DFT results

Q: What does harmonic transition-state theory on optB88-vdW//rev-vdW-DF2 give for decomposition of adsorbed Ru(PF$_3$)$_5$ to adsorbed Ru(PF$_3$)$_4$ and adsorbed PF$_3$ on Ru(0001) with 5.0 preadsorbed O atoms per nm² (surface cell area 1.59 nm²) (remark: the same calculation in rev-vdW-DF2 missed its lab check on clean surfaces' barriers; the barrier may be too high, as the path starts above the reactants' lowest state; may be too fast, as any rise to the separated fragments isn't counted; further bonds break past the saddle)?
A: The log10 of the forward rate constant in s⁻¹ at 200 °C is -3.8, the log10 of the forward rate constant in s⁻¹ at 300 °C is -0.9, the log10 of the forward rate constant in s⁻¹ at 400 °C is 1.1 and the log10 γ (reaction probability per gas-phase collision with the surface, no blocking by the layer, 300 °C) is -11.1.

Q: What does RPBE ΔSCF on r2SCAN+rVV10 geometries give for an N atom (bonded to 2 C and Hf, and to W of the surface) of intact adsorbed HfCp(NMe2)3 on W(110) (clean surface) (adsorbed at an areal density of 0.88/nm²) (remark: not checked against measurements; partly dissociated, with a bond stretched by over 18%)?
A: The core-level N 1s binding-energy shift (relative to N bonded to 2 C and Hf in gaseous HfCp(NMe2)3, a mean over 3 such atoms, after adding the adsorbate-free surface's work function) is 0.38 eV.

Task: estimate the transition-state theory with Eckart tunneling on ωB97M-V//ωB97X-D3(BJ) result for the gas-phase protolysis SiH(N(CH3)2)(OH)2 + H2O → Si(N(CH3)2)(OH)3 + H2 (remark: this method missed its lab check on rates).
Answer: log10 per-collision reaction probability (HPL, 100 °C) -22.2, log10 per-collision reaction probability (HPL, 200 °C) -18.7, log10 per-collision reaction probability (HPL, 300 °C) -16.4 and log10 per-collision reaction probability (HPL, 400 °C) -14.7

Task: estimate the harmonic transition-state theory on optB88-vdW//rev-vdW-DF2 result for the reaction Al(acac)Cl* → Al(acac)* + Cl* on Al/Ru-terminated RuAl(110) (acac: acetylacetonate) (remark: the same calculation in rev-vdW-DF2 missed its lab check on barriers).
Answer: log10 of the forward rate constant in s⁻¹ at 200 °C 9.7, log10 of the forward rate constant in s⁻¹ at 300 °C 10.7, log10 of the forward rate constant in s⁻¹ at 400 °C 11.4 and common logarithm of the rate constant of the back reaction in s⁻¹ per site, at 300 °C and unit coverages 12.8